Crystal & System & Theory & Remark & Result \\
\hline
the first intermediate in the aqueous cleavage of the Si-Si bond of SiH2-Si on an edge of a ten-atom cage cut from silicon and capped with H, as on a (100) face (a cluster model of silicon) by HF2⁻ & 3 further explicit waters, etchant at 1 mol/L, associative path; at this point: adduct & ωB97M-V/SMD//B3LYP-D4 & - & Si-Si WBO (bond to leaving group) 0.76; IAO partial charge of the central Si 0.57 e; charge of the departing Si atom in the intrinsic atomic orbital basis -0.10 e; WBI(Si–F, new bond) 0.30 \\
the second transition state in the aqueous oxidation of the Si-Si bond of SiH2(OH)-SiH2OH (a cluster model of silicon) by HO2⁻ & 3 further explicit waters, etchant at 1 mol/L, multistep oxidation; at this point: Si-O forms, Si-Si breaks, O-O breaks and H transfer & ωB97M-V/SMD//B3LYP-D4 & - & Si-Si WBO (bond to leaving group) 0.73; IAO partial charge of the central Si 1.00 e; charge of the departing Si atom in the intrinsic atomic orbital basis 0.77 e \\
the second transition state in the aqueous cleavage of the Si-Si bond of Si(SiH3)2(OH)-SiH3 (a cluster model of silicon) by HF & 2 further explicit waters, etchant at 1 mol/L, associative path; at this point: Si-Si breaks and 2 H transfers & ωB97M-V/SMD//B3LYP-D4 & - & Si-Si WBO (bond to leaving group) 0.09; IAO partial charge of the central Si 1.09 e; charge of the departing Si atom in the intrinsic atomic orbital basis -0.24 e \\
the first transition state in the aqueous cleavage of the Si-Si bond of Si(SiH3)(CH3)(OH)-SiH3 (a cluster model of silicon with carbon) by HF2⁻ & 3 further explicit waters, etchant at 1 mol/L, associative path; at this point: Si-F forms & ωB97M-V/SMD//B3LYP-D4 & - & Si-Si WBO (bond to leaving group) 0.93; IAO partial charge of the central Si 1.00 e; charge of the departing Si atom in the intrinsic atomic orbital basis 0.34 e; Wiberg bond index of the forming Si–F bond 0.22 \\
first intermediate in the aqueous cleavage of the Si-Si bond of Si(SiH3)2(OH)-SiH3 (a cluster model of silicon) by H2F3⁻ & 3 further explicit waters, etchant at 1 mol/L, associative path; at this point: adduct & ωB97M-V/SMD//B3LYP-D4 & - & Si-Si WBO (bond to leaving group) 0.95; IAO partial charge of the central Si 0.58 e; charge of the departing Si atom in the intrinsic atomic orbital basis 0.36 e; WBI(Si–F, new bond) 0.36 \\
transition state in the aqueous oxidation of the Si-Si bond of Si(SiH3)2(OH)-SiH3 (a cluster model of silicon) by H2O2 & no further explicit waters, etchant at 1 mol/L, one-step oxidation; at this point: 2 Si-O bonds form, Si-Si breaks, O-O breaks and H transfer & ωB97M-V/SMD//B3LYP-D4 & a closed shell was kept, though an open one is lower; probably too high, as this functional overestimates saddles with a long O-O bond & Si-Si WBO (bond to leaving group) 0.67; IAO partial charge of the central Si 0.70 e; charge of the departing Si atom in the intrinsic atomic orbital basis 0.41 e; Wiberg bond index of the forming Si–O bond 0.35 \\
second transition state in the aqueous oxidation of the Si-Si bond of SiH2-SiH2 in the ring SiH2(SiH2)5 (a cluster model of amorphous silicon) by HO2⁻ & 3 further explicit waters, etchant at 1 mol/L, multistep oxidation; at this point: Si-O forms, Si-Si breaks, O-O breaks and H transfer & ωB97M-V/SMD//B3LYP-D4 & - & Si-Si WBO (bond to leaving group) 0.62; IAO partial charge of the central Si 0.60 e; charge of the departing Si atom in the intrinsic atomic orbital basis 0.09 e \\
second transition state in the aqueous cleavage of the Si-Si bond of Si(OH)3-SiH3 (a cluster model of silicon) by water (helped by ethylenediamine) & 3 further explicit waters, etchant at 1 mol/L, associative path; at this point: Si-Si breaks & ωB97M-V/SMD//B3LYP-D4 & - & Si-Si WBO (bond to leaving group) 0.40; IAO partial charge of the central Si 1.78 e; charge of the departing Si atom in the intrinsic atomic orbital basis -0.17 e \\
the first transition state in the aqueous cleavage of the Si-Si bond of Si(SiH3)2(OH)-SiH3 (a cluster model of silicon) by HF with acetic acid & 3 further explicit waters, etchant at 1 mol/L, its parts already together, associative path; at this point: Si-F forms & ωB97M-V/SMD//B3LYP-D4 & - & Si-Si WBO (bond to leaving group) 0.88; IAO partial charge of the central Si 0.63 e; charge of the departing Si atom in the intrinsic atomic orbital basis 0.26 e; Wiberg bond index of the forming Si–F bond 0.20 \\
the second transition state in the aqueous cleavage of the Si-Si bond of Si(SiH3)(CH3)(OH)-SiH3 (a cluster model of silicon with carbon) by F⁻ & 3 further explicit waters, etchant at 1 mol/L, associative path; at this point: Si-Si breaks & ωB97M-V/SMD//B3LYP-D4 & - & Si-Si WBO (bond to leaving group) 0.21; IAO partial charge of the central Si 1.38 e; charge of the departing Si atom in the intrinsic atomic orbital basis -0.25 e \\
the transition state in the aqueous oxidation of the Si-Si bond of SiH2(SiH3)-SiH3 (a cluster model of silicon) by Cl2 & 3 further explicit waters, etchant at 1 mol/L, one-step oxidation; at this point: Si-O forms, Si-Cl forms, Si-Si breaks, Cl-Cl breaks and 2 H transfers & ωB97M-V/SMD//B3LYP-D4 & - & Si-Si WBO (bond to leaving group) 0.75; IAO partial charge of the central Si 0.31 e; charge of the departing Si atom in the intrinsic atomic orbital basis 0.35 e; Wiberg bond index of the forming Si–O bond 0.08 \\
first transition state in the aqueous oxidation of the Si-Si bond of SiH2(OH)-Si(SiH3)2GeH3 (a cluster model of SiGe) by H2O2 & 3 further explicit waters, etchant at 1 mol/L, multistep oxidation; at this point: Si-O forms and H transfer & ωB97M-V/SMD//B3LYP-D4 & - & Si-Si WBO (bond to leaving group) 0.89; IAO partial charge of the central Si 0.92 e; charge of the departing Si atom in the intrinsic atomic orbital basis -0.19 e; Wiberg bond index of the forming Si–O bond 0.33 \\
first transition state in the aqueous cleavage of the Si-Si bond of Si(SiH3)F2-SiH3 (a cluster model of silicon) by H3PO4 & 3 further explicit waters, etchant at 1 mol/L, associative path; at this point: Si-O forms & ωB97M-V/SMD//B3LYP-D4 & the vibrations don't confirm a saddle & Si-Si WBO (bond to leaving group) 0.93; IAO partial charge of the central Si 1.16 e; charge of the departing Si atom in the intrinsic atomic orbital basis 0.35 e; Wiberg bond index of the forming Si–O bond 0.26 \\
intermediate in the aqueous oxidation of the Si-Si bond of Si(OH)3-SiH2BH3⁻ (a cluster model of boron-doped silicon) by H2O2 & 3 further explicit waters, etchant at 1 mol/L, multistep oxidation; at this point: adduct & ωB97M-V/SMD//B3LYP-D4 & - & Si-Si WBO (bond to leaving group) 0.86; IAO partial charge of the central Si 1.47 e; charge of the departing Si atom in the intrinsic atomic orbital basis 0.22 e \\
second intermediate in the aqueous cleavage of the Si-Si bond of SiH(SiH3)2-SiH3 (a cluster model of silicon) by NH2O⁻ & 3 further explicit waters, etchant at 1 mol/L, associative path; at this point: with the bond broken and a new group on the center & ωB97M-V/SMD//B3LYP-D4 & - & Si-Si WBO (bond to leaving group) 0.04; IAO partial charge of the central Si 0.62 e; charge of the departing Si atom in the intrinsic atomic orbital basis -0.26 e; WBI(Si–O, new bond) 0.66 \\
first intermediate in the aqueous cleavage of the Si-Si bond of SiH2(OH)-Si(GeH3)3 (a cluster model of SiGe) by F⁻ & 3 further explicit waters, etchant at 1 mol/L, associative path; at this point: adduct & ωB97M-V/SMD//B3LYP-D4 & - & Si-Si WBO (bond to leaving group) 0.90; IAO partial charge of the central Si 0.96 e; charge of the departing Si atom in the intrinsic atomic orbital basis -0.10 e; WBI(Si–F, new bond) 0.35 \\
second transition state in the aqueous cleavage of the Si-Si bond of Si(OH)2-Si on an edge of a ten-atom cage cut from silicon and capped with H, as on a (100) face (a cluster model of silicon) by HF2⁻ & 3 further explicit waters, etchant at 1 mol/L, associative path; at this point: Si-Si breaks & ωB97M-V/SMD//B3LYP-D4 & - & Si-Si WBO (bond to leaving group) 0.35; IAO partial charge of the central Si 1.45 e; charge of the departing Si atom in the intrinsic atomic orbital basis -0.36 e \\
the intermediate in the aqueous oxidation of the Si-Si bond of Si(SiH3)(OH)2-SiH3 (a cluster model of silicon) by peracetic acid & 3 further explicit waters, etchant at 1 mol/L, multistep oxidation; at this point: adduct & ωB97M-V/SMD//B3LYP-D4 & - & Si-Si WBO (bond to leaving group) 0.90; IAO partial charge of the central Si 1.04 e; charge of the departing Si atom in the intrinsic atomic orbital basis 0.34 e \\
second transition state in the aqueous oxidation of the Si-Si bond of SiF-Si across the dimer of a nine-atom cage cut from Si(100) and capped with H (a cluster model of silicon) by peracetic acid & 3 further explicit waters, etchant at 1 mol/L, multistep oxidation; at this point: Si-O forms, Si-Si breaks, O-O breaks and 2 H transfers & ωB97M-V/SMD//B3LYP-D4 & - & Si-Si WBO (bond to leaving group) 0.76; IAO partial charge of the central Si 0.79 e; charge of the departing Si atom in the intrinsic atomic orbital basis -0.03 e \\
water-solvated SiH$_{2}$(OH)-SiH$_{2}$CH$_{3}$ & initial state, bond at the dash not yet attacked & ωB97M-V/SMD//B3LYP-D4 & - & Si-Si WBO (bond to leaving group) 0.95; IAO partial charge of the central Si 0.85 e; charge of the departing Si atom in the intrinsic atomic orbital basis 0.59 e; energy of the highest occupied molecular orbital -9.554 eV; ε$_{LUMO}$ (orbital may be diffuse) 0.855 eV \\
transition state in the aqueous oxidation of the Si-Si bond of SiH(SiH3)2-SiH3 (a cluster model of silicon) by H2O2 with H3O⁺ & 3 further explicit waters, etchant at 1 mol/L, its parts already together, one-step oxidation; at this point: 2 Si-O bonds form, Si-Si breaks, O-O breaks and 2 H transfers & ωB97M-V/SMD//B3LYP-D4 & - & Si-Si WBO (bond to leaving group) 0.76; IAO partial charge of the central Si 0.03 e; charge of the departing Si atom in the intrinsic atomic orbital basis 0.55 e; Wiberg bond index of the forming Si–O bond 0.15 \\
intermediate in the aqueous cleavage of the Si-Si bond of SiH(SiH3)(OH)-SiH3 (a cluster model of silicon) by acid hydrolysis with H3O⁺ & 3 further explicit waters, etchant at 1 mol/L, associative path; at this point: adduct & ωB97M-V/SMD//B3LYP-D4 & a structure keeps a stray imaginary mode & Si-Si WBO (bond to leaving group) 0.98; IAO partial charge of the central Si 0.60 e; charge of the departing Si atom in the intrinsic atomic orbital basis 0.40 e \\
the first transition state in the aqueous cleavage of the Si-Si bond of Si(GeH3)2(OH)-SiH3 (a cluster model of SiGe) by HF & 3 further explicit waters, etchant at 1 mol/L, associative path; at this point: Si-F forms and 2 H transfers & ωB97M-V/SMD//B3LYP-D4 & - & Si-Si WBO (bond to leaving group) 0.94; IAO partial charge of the central Si 0.79 e; charge of the departing Si atom in the intrinsic atomic orbital basis 0.35 e; Wiberg bond index of the forming Si–F bond 0.30 \\
first intermediate in the aqueous cleavage of the Si-Si bond of Si(OH)2-Si on an edge of a ten-atom cage cut from silicon and capped with H, as on a (100) face (a cluster model of silicon) by HF2⁻ & 3 further explicit waters, etchant at 1 mol/L, associative path; at this point: adduct & ωB97M-V/SMD//B3LYP-D4 & - & Si-Si WBO (bond to leaving group) 0.74; IAO partial charge of the central Si 1.30 e; charge of the departing Si atom in the intrinsic atomic orbital basis -0.11 e; WBI(Si–F, new bond) 0.39 \\
first intermediate in the aqueous cleavage of the Si-Si bond of SiF2-Si on an edge of a ten-atom cage cut from silicon and capped with H, as on a (100) face (a cluster model of silicon) by HF2⁻ & 3 further explicit waters, etchant at 1 mol/L, associative path; at this point: adduct & ωB97M-V/SMD//B3LYP-D4 & - & Si-Si WBO (bond to leaving group) 0.90; IAO partial charge of the central Si 1.24 e; charge of the departing Si atom in the intrinsic atomic orbital basis -0.04 e \\
second transition state in the aqueous oxidation of the Si-Si bond of Si(OH)3-SiH3 (a cluster model of silicon) by H2O2 with HF & 3 further explicit waters, etchant at 1 mol/L, its parts already together, multistep oxidation; at this point: Si-O forms, Si-Si breaks, O-O breaks and 2 H transfers & ωB97M-V/SMD//B3LYP-D4 & - & Si-Si WBO (bond to leaving group) 0.63; IAO partial charge of the central Si 1.63 e; charge of the departing Si atom in the intrinsic atomic orbital basis 0.31 e \\
first transition state in the aqueous oxidation of the Si-Si bond of SiH2(OH)-SiH2F (a cluster model of silicon) by peracetic acid & 3 further explicit waters, etchant at 1 mol/L, multistep oxidation; at this point: Si-O forms and H transfer & ωB97M-V/SMD//B3LYP-D4 & - & Si-Si WBO (bond to leaving group) 0.93; IAO partial charge of the central Si 0.81 e; charge of the departing Si atom in the intrinsic atomic orbital basis 0.85 e \\
first intermediate in the aqueous cleavage of the Si-Si bond of SiH2-SiH2 in the ring SiH2(SiH2)4 (a cluster model of amorphous silicon) by HF2⁻ & 3 further explicit waters, etchant at 1 mol/L, associative path; at this point: adduct & ωB97M-V/SMD//B3LYP-D4 & - & Si-Si WBO (bond to leaving group) 0.97; IAO partial charge of the central Si 0.44 e; charge of the departing Si atom in the intrinsic atomic orbital basis 0.19 e; WBI(Si–F, new bond) 0.27 \\
first transition state in the aqueous cleavage of the Si-Si bond of Si(SiH3)F2-SiH3 (a cluster model of silicon) by OH⁻ with N(CH3)4⁺ & 3 further explicit waters, etchant at 1 mol/L, its parts already together, associative path; at this point: Si-O forms and 2 H transfers & ωB97M-V/SMD//B3LYP-D4 & - & Si-Si WBO (bond to leaving group) 0.94; IAO partial charge of the central Si 1.15 e; charge of the departing Si atom in the intrinsic atomic orbital basis 0.33 e; Wiberg bond index of the forming Si–O bond 0.21 \\
first transition state in the aqueous oxidation of the Si-Si bond of SiH2(OH)-SiH2BH3⁻ (a cluster model of boron-doped silicon) by HO2⁻ & 3 further explicit waters, etchant at 1 mol/L, multistep oxidation; at this point: Si-O forms & ωB97M-V/SMD//B3LYP-D4 & continuum solvation is poor at so high a charge & Si-Si WBO (bond to leaving group) 0.96; IAO partial charge of the central Si 0.82 e; charge of the departing Si atom in the intrinsic atomic orbital basis 0.29 e; Wiberg bond index of the forming Si–O bond 0.21 \\
second transition state in the aqueous cleavage of the Si-Si bond of SiH(SiH3)2-SiH3 (a cluster model of silicon) by two HF & 3 further explicit waters, etchant at 1 mol/L, its parts already together, associative path; at this point: Si-Si breaks and H transfer & ωB97M-V/SMD//B3LYP-D4 & - & Si-Si WBO (bond to leaving group) 0.13; IAO partial charge of the central Si 0.68 e; charge of the departing Si atom in the intrinsic atomic orbital basis -0.11 e \\
first transition state in the aqueous oxidation of the Si-Si bond of SiH-Si under the dimer of a nine-atom cage cut from Si(100) and capped with H (a cluster model of silicon) by HO2⁻ & 3 further explicit waters, etchant at 1 mol/L, multistep oxidation; at this point: Si-O forms & ωB97M-V/SMD//B3LYP-D4 & the vibrations don't confirm a saddle & Si-Si WBO (bond to leaving group) 0.98; IAO partial charge of the central Si 0.05 e; charge of the departing Si atom in the intrinsic atomic orbital basis 0.32 e \\